Within transition-state theory on rev-vdW-DF2//r2SCAN+rVV10, the reaction MoO2Cl2 → MoO2Cl* + Cl* at a full inhibitor layer of 3-hexyne (bound by hexyne + H* → C6H11*; 2.5 per nm²) on a-HfO2 (6.7 OH/nm²) (A = 1.19 nm², P = 10 Pa) (remark: not checked against measurements; from a constrained structure, not a true saddle; one patch of a glass that a learned potential made; the true top may be higher; with estimated vibrations) is found to have a log10 of the rate constant from the adsorbed state in s⁻¹ at 400 °C of 11.0.

The reaction O-[C3H9Si]* + Ru(EtCp)2 → O-Ru(EtCp)* + [C3H9Si]EtCp (Ru(EtCp)2 = bis(ethylcyclopentadienyl)ruthenium) at a full inhibitor layer of (dimethylamino)trimethylsilane (bound by SiMe3(NMe2) + H* → SiC3H9* + C2H7N; 2.7 per nm²) on amorphous WO3 with 4.1 OH/nm² (model of the native oxide on W) (A = 1.46 nm², P = 10 Pa) was studied in transition-state theory on rev-vdW-DF2//r2SCAN+rVV10 (remark: not checked against measurements; from a constrained structure, not a true saddle; one patch of a glass that a learned potential made; with estimated vibrations), where its log10 of the rate constant from the adsorbed state in s⁻¹ at 250 °C equals -35.2.

Within transition-state theory on ωB97M-V//r2SCAN+rVV10, the reaction triazole → C2H2N3* + H* (by N-H scission; triazole = 1,2,4-triazole) on a-Al2O3 (7.2 OH/nm²) (A = 1.11 nm², P = 10 Pa) (remark: r2SCAN+rVV10 missed its lab check on sticking probabilities; includes a surface proton's move; one patch of a glass that a learned potential made; other bonds change too; the slab has a lower form; with estimated vibrations) is found to have a log10 of the rate constant from the adsorbed state in s⁻¹ at 250 °C of 3.9.

Within transition-state theory on rev-vdW-DF2//r2SCAN+rVV10, the reaction [C2H3O2]* + Mo(cht)(CO)3 → [C2H3O2]Mo(cht)(CO)2* + CO (Mo(cht)(CO)3 = tricarbonyl(cycloheptatriene)molybdenum) at a full inhibitor layer of acetic acid (bound by AcOH → C2H3O2* + ½ H2; 7.4 per nm²), less one molecule per cell, on clean tungsten (110) surface (A = 1.48 nm², P = 10 Pa) (remark: not checked against measurements; a lower path may exist; from a constrained structure, not a true saddle; with estimated vibrations) is found to have a log10 of the rate constant from the adsorbed state in s⁻¹ at 250 °C of -11.5.

Within transition-state theory on optB88-vdW//r2SCAN+rVV10, the reaction Ti(NMe2)4 → C8H23N4Ti* + H* (by C-H scission; Ti(NMe2)4 = tetrakis(dimethylamido)titanium) at a full inhibitor layer of acetylacetone (enol) (bound by Hacac → C5H7O2* + ½ H2; 2.5 per nm²), less one molecule per cell, on clean ruthenium (0001) surface (A = 1.57 nm², P = 10 Pa) (remark: not checked against measurements; with estimated vibrations) is found to have a log10 of the rate constant from the adsorbed state in s⁻¹ at 250 °C of 4.6.

Within transition-state theory on rev-vdW-DF2//r2SCAN+rVV10, the reaction N-H* + Ru(dmpd)2 → N-Ru(dmpd)* + Hdmpd (Ru(dmpd)2 = bis(2,4-dimethylpentadienyl)ruthenium) on OH/NH-covered β-Si3N4(0001), with 6.0 OH nm⁻² and 6.0 NH nm⁻² (A = 1.50 nm², P = 10 Pa) (remark: this method missed its lab check on sticking probabilities; a higher saddle may lie on the way; the slab has a lower form; with estimated vibrations) is found to have a log10 of the rate constant from the adsorbed state in s⁻¹ at 250 °C of -9.1.

Within transition-state theory on optB88-vdW//r2SCAN+rVV10, the reaction O-H* + HfCpCl3 → O-HfCl3* + CpH (HfCpCl3 = trichloro(cyclopentadienyl)hafnium) on a-SiO2 (4.1 OH/nm²) (A = 1.45 nm², P = 10 Pa) (remark: r2SCAN+rVV10 missed its lab check on sticking probabilities; one patch of a glass that a learned potential made; the adsorbed and transition states count from slightly different forms of the surface; the reference surface relaxed to a lower form; the slab has a lower form; with estimated vibrations) is found to have a log10 of the rate constant from the adsorbed state in s⁻¹ at 250 °C of 3.5.

Within transition-state theory on optB88-vdW//r2SCAN+rVV10, the reaction Si-H* + MoO2Cl2 → Si-(MoO2Cl2·H)* on (OH + H)/Si(100)-(2×1) (1 OH and 1 H per dimer, all OH on the same side of the row) (A = 1.18 nm², P = 10 Pa) (remark: r2SCAN+rVV10 missed its lab check on sticking probabilities; with estimated vibrations) is found to have a log10 of the rate constant from the adsorbed state in s⁻¹ at 250 °C of 4.2.